Simulation summary

According to RPBE, the Ni adatom on Ni/Si-terminated fluorite NiSi2(110) (bulk-terminated surface) (remark: not checked against measurements; which defect holds an off-stoichiometry is unsure; this ideal face wouldn't be stable in equilibrium) has an effective formation energy with chemical potentials set by the stoichiometric bulk crystal at 300 °C of 1.04 eV.